With r²SCAN, we obtain for orthorhombic K2C3O3N3H (dipotassium cyanurate) (space group Cmcm, No. 63) a phonon free energy Fph(50 K) of 132 meV per atom, a phonon free energy Fph(100 K) of 130 meV per atom, a phonon free energy Fph(200 K) of 120 meV per atom, a phonon free energy Fph(298 K) of 105 meV per atom, a phonon free energy Fph(600 K) of 31 meV per atom and a phonon free energy Fph(1000 K) of -112 meV per atom.
Calculations on tetragonal Ba2F2Te (space group I4/mmm, No. 139) with r²SCAN+rVV10 yield a phonon free energy Fph(50 K) of 26 meV per atom, a phonon free energy Fph(100 K) of 21 meV per atom, a phonon free energy Fph(200 K) of -3 meV per atom, a phonon free energy Fph(298 K) of -37 meV per atom, a phonon free energy Fph(600 K) of -186 meV per atom and a phonon free energy Fph(1000 K) of -444 meV per atom.
With r²SCAN+U, we obtain for orthorhombic Br8CrLi5 (space group Cmmm, No. 65) a phonon free energy Fph(50 K) of 28 meV per atom, a phonon free energy Fph(100 K) of 23 meV per atom, a phonon free energy Fph(200 K) of 0.0 meV per atom, a phonon free energy Fph(298 K) of -33 meV per atom, a phonon free energy Fph(600 K) of -178 meV per atom and a phonon free energy Fph(1000 K) of -430 meV per atom.
Calculations on SrZnSbF (space group P4/nmm) with r²SCAN yield a phonon free energy Fph(50 K) of 26 meV per atom, a phonon free energy Fph(100 K) of 21 meV per atom, a phonon free energy Fph(200 K) of -2 meV per atom, a phonon free energy Fph(298 K) of -37 meV per atom, a phonon free energy Fph(600 K) of -185 meV per atom and a phonon free energy Fph(1000 K) of -442 meV per atom.